First-principles data

With DFT-PBEsol, we obtain for Sn<sub>3</sub>CSi<sub>8</sub> (C222) an atomic volume of 20.8 Å³/atom.